Simulation summary

1. KLa2NbO6 (space group C2/m): PBEsol formation energy -3.14 eV/atom
2. triclinic ZnCu₂GeS₃Te (space group P1, no. 1), pressurized to 2 GPa: HSE06 theoretical band gap 1.09 eV
3. tetragonal Fe₄ZrHf₃ (space group P4/mmm, no. 123): r2SCAN density of states within about 0.2 eV of the Fermi level 0.247 states/eV per atom
4. orthorhombic AgPtIr₂W₄ (space group Pmm2, no. 25), +1% (001) biaxial strain, out-of-plane dimension fixed: r²SCAN-L density of states within about 0.2 eV of the Fermi level 0.534 states/eV per atom